Computed values

Crystal	Space group	Case	Method	Remark	Result	observed
La3Ga4Cl	I4/mcm	indium atom occupying a gallium lattice site (In_Ga), on 1 of 16 sublattice sites	r²SCAN	-	substitutional energy 0.29 eV	-
Pt2Ag5	-	(100) slab, ≈9-Å-thick layer, film plane {310} in the underlying cubic frame	v2-sregTM	doubtful	density of states within about 0.2 eV of the Fermi energy 0.289 states/eV per atom	-
Ba2In3Ga4Sn	P-4m2	neutral antisite indium on the gallium sublattice (In_Ga) (site 3 of 3), 30 atoms per supercell	PBEsol	-	density of states within about 0.4 eV of the Fermi energy 0.336 states/eV per atom	-
SrCa4Bi2O2	Pmm2	-	PBEsol	-	bulk modulus B 52 GPa	-
indium vanadate-V	-	phosphorus atom occupying an indium lattice site (P_In), on 1 of 4 sublattice sites	sX-LDA	doubtful	computed largest energy gap near the Fermi level 2.564 eV	-
CrIr2	Cmcm	-	PBEsol	-	bulk modulus B 359 GPa	-
Cs2NaMnH6	P-3m1	neutral vacant sodium site (Va_Na), 60 atoms per supercell	HSE06	-	net magnetic moment of the simulation cell (spin only) 13 μ_B	-
ordered GaP0.75As0.25	P222_1	-	B3LYP	-	computed largest energy gap near the Fermi level 2.537 eV; computed energy separation between the highest filled and lowest empty states 2.537 eV	GaP0.75As0.25 (alloy, F-43m): band gap = 2.12 eV (300 K, indirect, single-crystal epitaxial film, optical measurement)
NbSnS3Se	P3m1	bismuth atom occupying a tin lattice site (Bi_Sn) (next to 6 S), on 1 of 6 sublattice sites	BEEF-vdW	-	density of states within about 0.4 eV of the Fermi energy 0.438 states/eV per atom	-
MgSc4AgZn2	R-3m	(11-20) face, 4.8 Å thick film	PBEsol	-	computed E_g 0.00 eV	-
Fe6PdNi5	Cmmm	neutral Fe vacancy (next to 4 Fe, 6 Ni and 2 Pd), 36-atom cell	HSE06	-	density of states within about 0.4 eV of the Fermi energy 0.348 states/eV per atom; spin polarization ratio near the Fermi energy -38.10 %; largest single-site spin moment (m_max) 3.429 μ_B	-
BaAl2Ti2O8	P-3	(10-11) surface, 12.3 Å film	r2SCAN+D3(BJ)	-	surface energy σ 0.96 J m⁻²	-